Computed values

Ac2CuO4 (I4/mmm)
functional: r2SCAN
volumetric mass density: 8.75 g/cm3
E$_{hull}$ (compound itself excluded from the hull): 36 meV per atom
atomization energy per atom: 5.98 eV/atom

La$_4$Er$_2$O$_9$ (No. 12)
functional: HSEsol
volumetric mass density: 7.49 g/cm3
E$_{hull}$ (compound itself excluded from the hull): 29 meV per atom